| Crystal | Space group | Theory | Spin moment of tungsten [μB] |
|---|---|---|---|
| WCl<sub>4</sub> | C2/m | r2SCAN+D3 | 0.00 |
| WTe2 | Pmn21 | r2SCAN0 | 0.00 |